Calculated properties

When AgCuIn [I4mm] (-3% biaxial strain in the (100) plane) is calculated with HSE06, the volume is 17.0 A^3/atom.
We ran r2SCAN on CuGeF6 [P-1] (-0.5% biaxial strain in the (001) plane) (remark: without LO-TO splitting) and found that its highest-frequency Γ mode without LO–TO splitting is 658 cm⁻¹.
We ran PBEsol on Ti2WAl [P4/mmm] and found that its stiffness matrix element C13 is 107.1 GPa, its stiffness matrix element C33 is 218.9 GPa, its stiffness matrix element C44 is 87.72 GPa, its isotropically averaged Drude plasma energy is 4.208 eV, its bare in-plane plasma frequency ω_p,ab is 4.552 eV and its Drude ħω_p (c-axis component) is 3.417 eV.
We ran WC on Zr5Mo [C2/m] (+1.2% biaxial strain in the (001) plane) and found that its density of states within about 0.2 eV of the Fermi energy is 1.363 states/eV per atom.
We ran HSE06+D3(BJ) on MoSSe [Cm] (+0.75% biaxial strain in the (100) plane) and found that its lowest zone-center optical phonon frequency (negative if imaginary) is 127.5 cm⁻¹.
When Ca2CdI6 [P-31m] is calculated with rVV10, the B_0 is 17 GPa.
When LiInSe2 [P-4m2] is calculated with PET-MAD-S 1.6 (machine-learned potential), the volume is 26.1 A^3/atom.
We ran r2SCAN+SOC on NiMoF6 [R-3] and found that its maximum atom-resolved spin moment is 1.738 μB and its largest absolute orbital contribution to an atom's magnetic moment is 0.084 μB.
We ran PBEsol on In4AlAsBi4 [R3m] and found that its formation energy from the elements is 0.05 eV per atom.
We ran PBEsol on 2H-InAs and found that its stiffness matrix element C44 is 21.40 GPa, its polycrystalline Poisson's ratio ν (Hill average) is 0.298, its H_V (empirical estimate) is 3.903 GPa, its polycrystalline longitudinal sound velocity is 4.013 km s⁻¹, its v_t (polycrystal) is 2.153 km s⁻¹ and its Θ_D (elastic) is 235.0 K. In the lab, InAs (F-43m) shows a Poisson's ratio of 0.28 (polycrystal), a longitudinal speed of sound of 4.2 km/s and a transverse speed of sound of 2.35 km/s. In the lab, InAs (sphalerite, F-43m) shows a Vickers hardness of 3.3 GPa and a Debye temperature of 249 K (0 K).
We ran rev-vdW-DF2 on CrRh4 [I4/m] (+1% uniaxial strain along [100], other dimensions held) and found that its density of states within about 0.2 eV of the Fermi energy is 1.140 states/eV per atom, its DOS spin polarization near E_F is 18.35 % and its maximum atom-resolved spin moment is 1.965 μB.
When ordered In0.5Ga0.25Al0.25P [Pm] (-3% uniaxial strain along [010], other dimensions held) is calculated with HSE06, the calculated band gap E_g is 1.66 eV. In the lab, unstrained In0.5Ga0.25Al0.25P (alloy, F-43m) shows a band gap of 2.25 eV (disordered alloy, at direct-indirect crossover composition).
We ran PBEsol on NaAu [Cmcm] and found that its density of states within about 0.2 eV of the Fermi energy is 0.244 states/eV per atom and its average band velocity magnitude at E_F is 10.90 10⁵ m/s.
When WGeSi [C2/c] is calculated with PBEsol, the calculated band gap E_g is 0.00 eV.
We ran HSE06 on ordered BaAl0.5Ga1.5O4 [P1] and found that its calculated band gap E_g is 5.16 eV.
We ran PBEsol on Ba2AuTlO4 [P4/mmm] and found that its formation energy from the elements is -1.55 eV per atom.